Calculated properties

Formula  Symmetry  Theory  Result
TaCoSi  Pnma, No. 62  DFT (r2SCAN)  Debye temperature from elastic constants 509.4 K
SrMg2Cu2  I4/mmm  MS-PBEl  D(E) averaged from about 0.2 eV below to about 0.2 eV above E_F 0.515 states/eV per atom